Calculated properties

Formula & Space group & Case & Method & Trap level E$_{t}$ − E$_{v}$ (1+/1-) [eV] & Trap depth E$_{c}$ − E$_{t}$ (1+/1-) [eV] \\
\hline
Zn8TeSe7 & F-43m & F on Se's site, site 24g at 0.5 0.25 0.25 & r²SCAN with HSE06 band edges & 1.67 & 0.45 \\